Calculated properties

crystal; system; functional; remark; result
N_O defect near the interface between amorphous SiO2 and the amorphous InGaZnO4 beneath it; 3.0 Å from interface 1 in a-InGaZnO4, coordinated by 1 Ga, 1 In and 2 Zn; TASK; "one site in one model; a metastable level in HSE06; includes a wider rearrangement of the stack; not converged with the cell's size; an unsure charge correction; its depth differs with its charge; the same calculation in HSE06 missed its lab check"; E(+3/+2) − EV, with EV of amorphous InGaZnO4 1.43 eV
an O vacancy with added Se near the interface of amorphous Al2O3 on amorphous InGaZnO4; 0.2 Å into the amorphous InGaZnO4 from interface 1; HISS; "one site in one model; a metastable level in HSE06; the glass itself may hold the carrier; the passivant doesn't stay bonded at the defect; includes a wider rearrangement of the stack; an unsure charge correction; its depth differs with its charge; the same calculation in HSE06 missed its lab check"; "E(+4/+3) − EV, with EV of amorphous InGaZnO4 2.74 eV; E(+3/+2) − EV, with EV of amorphous InGaZnO4 2.84 eV"
Al_Ga defect near the interface between amorphous HfO2 and the amorphous InGaZnO4 beneath it; 2.9 angstroms inside the InGaZnO4 (amorphous) from interface 1; HISS; "one site in one model; involves a charge at which the stack's own anions bond to each other; the same calculation in HSE06 missed its lab check"; E(+2/0) − EV, with EV of amorphous InGaZnO4 1.55 eV